Simulation summary

SrZn11 [#141] (elements: metals) was studied in DFT-r2SCAN, where its lowest energy change on exchanging the positions of two dissimilar atoms equals 3.59 eV.